## LiBH4 phase III, point defect V_Li^{0}, 48-atom cell, from the pure elements
DFT (PBEsol) results
defect formation energy: 4.61 eV

## Fe3As in Pm-3n, neutral Fe vacancy, 32-atom cell, Fe-rich
r2SCAN+rVV10 results
defect formation energy: 0.72 eV

## Y3GaN in Pm-3m, neutral Y vacancy, 40-atom cell, from the pure elements
DFT (r2SCAN) results
defect formation energy: 1.60 eV

## Mg2MnNi3 in No. 194, point defect Mn_Ni^{0}, 36-atom cell, from the pure elements
PET-OMat-S (machine-learned potential) results
defect formation energy: 0.91 eV